Simulation summary

| Formula | Symmetry | Method | Magnetic moment [μB/atom] |
|---|---|---|---|
| Al1 Fe4 Ga1 La4 | C2, monoclinic | r2SCAN | 0.75 |